rock-salt barium sulfide (Fm-3m) by PBEsol → calculated direct band gap 2.130 eV; vs observed: smallest direct gap 3.94 eV (NaCl structure, 2 K, at X)
Sn2Sc2Te5 (Cm) by PET-MAD-S 1.6 (machine-learned potential) → shear modulus (VRH average) 23.25 GPa, polycrystalline Young's modulus (Hill) 57.51 GPa, highest Γ-point phonon frequency of the simulation cell 207.7 cm-1, Hill-averaged Poisson ratio 0.237, polycrystalline longitudinal sound velocity 3.470 km s⁻¹, v_t (polycrystal) 2.038 km s⁻¹